Simulation summary

| compound | case | functional | remark | result |
|---|---|---|---|---|
| thermal ALD of Mo on Mo(110) from MoF5, then HI, then H2 | doses: 10 Pa for 2 s then 100 Pa for 10 s then 100 Pa for 10 s, with 5 s purges | a mean-field microkinetic model on rev-vdW-DF2 (worse than guessing on published processes) | this model missed its lab check; no growth of Mo; that may be false, as this functional puts deposition too far uphill | net areal density of Mo atoms added per cycle at 200 °C 0.00 atoms/nm² |
| thermal ALD of MoSi2 on Si-terminated tetragonal MoSi2(112) from MoH2Cp2, then SiHCl3, then H2 | doses: 10 Pa for 2 s then 100 Pa for 10 s then 100 Pa for 10 s, with 5 s purges | a mean-field microkinetic model on RPBE//rev-vdW-DF2 (worse than guessing on published processes) | this model missed its lab check; growth from the precursor alone may be false; the model has no sink for the precursor's carbon, so any that stays limits growth; no growth of MoSi2; that may be false, as this functional puts deposition too far uphill | net areal density of Mo atoms added per cycle at 400 °C 0.00 atoms/nm²; net areal density of Si atoms added per cycle at 400 °C 0.00 atoms/nm² |